DFT results

1. ZrAlSe (space group P4/nmm, tetragonal): PBEsol min. optical phonon freq. at Γ (imag. as negative) 95.83 1/cm
2. HgSnF6 (space group R-3): PBEsol min. optical phonon freq. at Γ (imag. as negative) 88.37 1/cm
3. TiNb$_2$Rh$_3$ (space group P4/mmm, tetragonal): PBEsol min. optical phonon freq. at Γ (imag. as negative) 85.82 1/cm
4. In$_2$Ga$_3$As$_2$Sb$_3$ (space group R3m, rhombohedral), -1% biaxial strain parallel to (10$\bar{1}$0): HSE06 strain energy per atom 2.184 meV per atom, ⟨σ$_∥$⟩ (tension positive) -1.215 GPa
5. Ge$_2$BiSbSe$_5$ (space group Cm, monoclinic), under uniaxial strain of -0.5% in the [100] direction: HSE06 calculated E$_g$ 0.34 eV
6. Rb2BaThTe4 (space group P2/m): r²SCAN average volume per atom 43.3 Å^3/atom
7. Sc$_2$FeRuIn$_2$ (space group Amm2, orthorhombic), under uniaxial strain of +1.2% in the [100] direction: HSE06 (remark: doubtful: the k-points may have missed a band edge, or a crossing of bands) calculated E$_g$ 0.73 eV
8. Ag$_2$Pd$_3$Zn (space group P4/mmm, tetragonal): optB86b-vdW formation energy -0.24 eV per atom